r2SCAN molecular dynamics predicts that the recoil ejection of NH from the surface of β-Si3N4(0001) with 6.0 F and 6.0 NH per nm² (kick 25° from the outward normal at a random open azimuth to the group NH as a whole, which has 2 N-Si bonds to the surface and whose N lies 1.32 Å below the highest atom, 1.50 nm² cell at 0 K, one trajectory after a recoil of 11.47 eV) has a largest displacement in the slab (as the NH comes clear) of 0.48 Å.
r2SCAN on HSE06 geometries predicts that a Mo(Ge) center in α-Ge (at the measured lattice, charge 0, spin 1, about Td symmetry, nucleus: Ge with 3 Ge at 2.45 Å and 1 Mo at 2.49 Å, 2.49 Å from the atom with the most spin, mean of 4 alike) has a net spin on the atom (in its Voronoi cell) of -0.014 electrons.
HSE06 on r2SCAN geometries predicts that the amorphous phase of In-Ga-Zn-O with 5:1:6 cation stoichiometry (pristine) (remark: such values missed their lab check; a learned potential made the glass) has a mean size of the quadrupole coupling C_Q of ⁶⁷Zn (highest of 7 quenched samples) of 22.3 MHz, a scatter (1σ) of the mean size of the quadrupole coupling C_Q of ⁶⁷Zn (over 7 quenched samples) of 0.5 MHz, a mean size of the quadrupole coupling C_Q of ⁷¹Ga (mean over 7 quenched samples) of 17.1 MHz, a mean size of the quadrupole coupling C_Q of ⁷¹Ga (lowest of 7 quenched samples) of 13.2 MHz, a mean size of the quadrupole coupling C_Q of ⁷¹Ga (highest of 7 quenched samples) of 19.4 MHz and a scatter (1σ) of the mean size of the quadrupole coupling C_Q of ⁷¹Ga (over 7 quenched samples) of 2.2 MHz.
PBEsol (partly with r2SCAN force constants) + T-matrix and Boltzmann transport gives a Na(In) center in GaInZnO4 in R3m, no. 160 (ordered model, charge q = 0, n_def = 1×10²⁰ cm⁻³) (remark: the same calculation in r2SCAN missed its lab check; the real, disordered material conducts heat much less well) a mean phonon-defect scattering rate from the mass change alone (0.5 THz) of 0.011 ns⁻¹, a mean phonon-defect scattering rate from the mass change alone (1 THz) of 0.16 ns⁻¹, a mean phonon-defect scattering rate from the mass change alone (1.5 THz) of 0.77 ns⁻¹, a mean phonon-defect scattering rate from the mass change alone (2 THz) of 1.6 ns⁻¹, a mean phonon-defect scattering rate from the mass change alone (3 THz) of 11 ns⁻¹ and a mean phonon-defect scattering rate from the mass change alone (4 THz) of 26 ns⁻¹.
rev-vdW-DF2 predicts that the reaction Ru(acac)2(CO)2* → Ru(acac)2(CO)* + CO* on Ru(10-15) precovered with 4.1 CH3 per nm² (1.69 nm² cell, acac: acetylacetonate) (remark: this method missed its lab check on clean surfaces' barriers; any barrier to entering the layer is left out) has an energy of the transition state relative to the gas-phase reactant of -2.32 eV.
optB88-vdW//rev-vdW-DF2 gives the surface reaction Ir(CH2CHCH2)3_ads → Ir(CH2CHCH2)2(CH2CCH2)_ads + H_ads on Ir(111) with 7.4 × 10¹⁴ cm⁻² of preadsorbed O (in-plane cell area 1.61 nm²) (remark: the same calculation in rev-vdW-DF2 missed its lab check on clean surfaces' barriers; the barrier may be far too high, as the path may not begin at the reactant's lowest pose; it binds differently on the clean surface) an energy of the transition state less that on the clean surface, both relative to the gas of 0.46 eV.
BEEF-vdW on rev-vdW-DF2 geometries gives an ordered monolayer of the thiol C12H26S (R-SH → RS* + ½ H2, R = dodecyl) on pristine (001) surface of β-Mo2N (molecular coverage 5.54 nm⁻², 1 per periodic cell) (remark: not checked against measurements; r2SCAN+rVV10's magnetism here may be an artefact) a work function of the uncoated surface of 4.06 eV.
r2SCAN ΔSCF gives an added C atom (bonded to 3 W at 2.09 to 2.21 Å and 2 Hf at 2.23 to 2.38 Å; 1.4 Å outside the electrode's outer plane) at C on O's site (1.4 Å outside the electrode's outer plane) in a stack of W(110)/m-HfO2(010)/W(110) MIM stack (remark: atoms' shifts narrowly missed their lab check; one small model of the interface; atoms move off their sites; the oxide's binding energies are probably too high) a core-level C 1s binding energy (from the Fermi level, calibrated to one measured line) of 282.51 eV.
HSE06 + transition-state theory with a kT/h prefactor gives O vacancy near the amorphous La2O3/amorphous HfO2 interface (1.3 Å into the amorphous HfO2 from interface 1, total charge +1, reaction: H in the O vacancy → the vacancy + H on a nearby anion) (remark: one path at one site in one model; not checked against measurements) a log10 of the zero-point-corrected forward rate per second (at 125 °C) of -18.8 and a log10 of the zero-point-corrected forward rate per second (at 400 °C) of -5.6.
ωB97X-D3(BJ) predicts that the gas-phase abstraction W((CH3)3CN)2(N(CH3)2)2 + CH3 → W((CH3)3CN)2(CH3NCH2)(N(CH3)2) + CH4 has a Hirshfeld charge on the W in the first product of 0.65 e, a C-H distance (new bond in the second product) of 1.10 Å, a C-H Mayer bond order (new bond in the second product) of 1.00 and a Hirshfeld charge on the C in the second product of -0.17 e.
HSE06 (relaxed in HSE06) predicts that a-SnO2 with interstitial H (structure 6, 156 atoms per cell, E_F = E_C, μ = ½E(H2)) (remark: a learned potential made the glass; not checked against measurements) has a formation energy at the most stable site (charge +1) of -1.91 eV, a formation energy at the most stable site (charge -1, counting only the hydride at -1) of 0.36 eV and a formation energy at the most stable site (charge -1, as a hydroxyl beside two trapped electrons) of -0.92 eV.
DFT (r2SCAN) gives C interstitial near the interface of SiO2 on the (0001) and (000-1) faces of 4H-SiC, model 3 (d = 4.9 Å into a-SiO2, interface 1 (4H-SiC Si face, (0001)), 1O+1Si bonded at charge +2, 1O+2Si bonded at charge -1) (remark: one site in one model; includes a wider rearrangement of the stack; the defect moves or rebonds away from this site; not converged with the cell's size; its depth differs with its charge; the same calculation in HSE06 missed its lab check) an effective correlation energy U (charge +1) of -0.23 eV.
DD-r2SCAN predicts that a N(O) center in bixbyite Y2O3 (N↑ − N↓ equivalent to 2 μB at q = +3 and 1 μB at q = +2) (remark: it has rearranged away from the named sites; one charge is never the lowest (negative U); the host also self-traps holes; such values missed their lab check) has a vertical emission energy if radiative (hole capture at charge +2) of 0.49 eV and a vertical photoionization energy (hole release from charge +3) of 3.27 eV.
DFT (r2SCAN) gives polar o-Hf0.5Zr0.5O2 co-doped on the cation sublattice with Sr (6.25%) and Ta (12.5%) (zero stress, single Hf13Zr13Ta4Sr2O64 SQS cell, homogeneous polarization switching with polar and spacer layers interchanged) (remark: not checked against measurements; another path to the same state is lower) a switching barrier of 35.7 meV per formula unit.
harmonic transition-state theory on RPBE//rev-vdW-DF2 gives the loss of one Cl atom from adsorbed SiHCl2 to the Si/Ti-terminated Ti5Si3(0001) surface, leaving SiHCl* and Cl* (remark: the program warned about an electronic state; no saddle was found on the path) a log10 of the forward rate constant in s⁻¹ (200 °C) of 11.4, a log10 of the forward rate constant in s⁻¹ (300 °C) of 11.9, a log10 of the forward rate constant in s⁻¹ (400 °C) of 12.3 and a log10 of the backward rate constant in s⁻¹ (300 °C, per site at unit coverages) of 2.4.
DFT (LDA) gives an antiparallel bilayer of Bi2SeTe2 midway between AbCaB CbAcB and AbCaB AcBaC stacking (stacking listed bottom to top, anions in uppercase) (remark: not checked against measurements) an energy relative to AbCaB CbAcB stacking of 37.57 meV per unit cell and an interlayer spacing between the facing atomic planes of 2.982 Å.
optB88-vdW//rev-vdW-DF2 predicts that Al(CH3O)(CH3)2 adsorbed on Al-terminated D023-ZrAl3(110) (remark: the same calculation in rev-vdW-DF2 missed its lab check on binding energies; some starts fell apart, so it may be short-lived) has a harmonic free energy of adsorption at 10 Pa (200 °C) of -0.48 eV, a harmonic free energy of adsorption at 10 Pa (300 °C) of -0.18 eV and a harmonic free energy of adsorption at 10 Pa (400 °C) of 0.11 eV.
rev-vdW-DF2 predicts that the band of the O-H stretch of hydrogen-bonded OH bonded to two Al (the higher in wavenumber of 2 such; one mode per cell) on amorphous Al2O3 with a surface OH density of 7.2 nm⁻² (in-plane cell area of 1.1 nm²) (remark: one small patch, and a learned potential made the glass) has a mean length of the stretching bonds of 0.989 Å.
r2SCAN with a full core hole predicts that an O atom (of a hydroxyl; neighbours Ga at 1.98 Å (which has 5 O), In at 2.16 Å (6 O), In at 2.51 Å (7 O); H at 1.002 Å; 1.0 Å from the defect) at interstitial H (charge +1; as a hydroxyl; nearest metals Ga at 2.3 Å, Ga at 2.4 Å, In at 2.5 Å, Ga at 3.0 Å and In at 3.0 Å) in amorphous In-Ga oxide (In:Ga = 1:2) (1 eV broadening, energy scale calibrated to ZnO's measured peak) (remark: not checked against measurements; a learned potential made the glass) has a peak cross-section of the O K-edge absorption (the only peak) of 1.28 Mb.
B3LYP-D4/C-PCM gives the aqueous cleavage of the Ge-O bond of Ge(GeH3)3-OH (a cluster model of germanium) by HF2⁻ (3 further explicit waters, etchant at 1 mol/L, associative path) (remark: this method missed its lab check) a Gibbs energy rise at 25 °C (between the two points that set ωB97M-V's barrier) of 43.5 kJ/mol.
r2SCAN on r2SCAN+rVV10 geometries predicts that a Mo atom (bonded to 6 F, and to O of the surface) of intact adsorbed MoF6 on amorphous HfO2 with a surface fluorine density of 6.7 nm⁻² (adsorption density 0.84 nm⁻²) (remark: one small patch, and a learned potential made the glass; the surface is metastable, as it has a lower form; a bond of the surface opens; less sure, as electrons probably drifted into a level that the hole pulls down) has a Bader charge of Mo (with the core hole, counting its charge) of 2.75 e and an adsorbate's gain of Bader electrons with the core hole (which overstates the charge transfer) of 0.69.
DD-r2SCAN predicts that the Cl(S)–Va(S) complex in zincblende ZnS in F-43m, no. 216 (most stable geometry for each charge state) (remark: the pair may not be bound; not checked against measurements) has a lowest principal value of the elastic dipole (positive if it expands the crystal) (charge +3, Fermi level at the valence band top) of 15.9 eV, a middle principal value of the elastic dipole (positive if it expands the crystal) (charge +3, Fermi level at the valence band top) of 16.7 eV and a highest principal value of the elastic dipole (positive if it expands the crystal) (charge +3, Fermi level at the valence band top) of 16.7 eV.
harmonic transition-state theory on rev-vdW-DF2 gives the bond scission step Al(CH3)2Cl* → Al(CH3)2* + Cl* on the Al/Sc-terminated (111) facet of Al3Sc at an initial coverage of 5.2 I* per nm² (in-plane cell area 1.16 nm²) (remark: this method missed its lab check on clean surfaces' barriers; the saddle has no imaginary mode on a rigid slab; any barrier to entering the layer is left out; may be too fast, as any rise to the separated fragments isn't counted) a log10 of the reaction probability per collision from the gas (300 °C, if the layer doesn't block it) of -1.8.
DFT (r2SCAN) predicts that an O vacancy (charge +1) in amorphous phase of In-Ga-Zn-O with 10:1:1 cation stoichiometry (remark: not checked against measurements; a learned potential made the glass; such forms are almost never the stable ones; most sites may ionize in a larger cell; some sites ionize in HSE06) has a standard deviation of the whole ESR pattern from In, Ga and H hyperfine splittings (mean over 11 sites) of 244.9 mT, a standard deviation of the whole ESR pattern from In, Ga and H hyperfine splittings (lowest of 11 sites) of 46.4 mT, a standard deviation of the whole ESR pattern from In, Ga and H hyperfine splittings (highest of 11 sites) of 464.0 mT and a scatter (1σ) of the standard deviation of the whole ESR pattern from In, Ga and H hyperfine splittings (over 11 sites) of 146.3 mT.